First-principles data

[SevenNet-0 (machine-learned potential)] CuPt2Rh (space group Pmmm): lowest optical-branch frequency at the BZ center (negative for an imaginary mode) = 65.35 cm-1